Simulation summary

Within G0W0@ωB97X-D3(BJ)//ωB97X-D3(BJ), gaseous Ni(EtCp)(OH) (name: (ethylcyclopentadienyl)(hydroxo)nickel) (remark: not checked against measurements) is found to have a binding energy of occupied level 37 counted down from the HOMO, degenerate levels counted once of 28.9 eV.
Within G0W0@ωB97X-D3(BJ)//ωB97X-D3(BJ), gaseous Ir(acac)(cod) (name: (acetylacetonato)(1,5-cyclooctadiene)iridium) (remark: not checked against measurements) is found to have a binding energy of occupied level 37 counted down from the HOMO, degenerate levels counted once of 31.4 eV.